Computed values

When the gas-phase bond fission of IrCl3(NH2) yielding IrCl2(NH2) + Cl is calculated with B2GP-PLYP-D3(BJ)//ωB97X-D3(BJ) (remark: not checked against measurements; spin-contaminated), the bond dissociation energy at 0 K is 2.15 eV.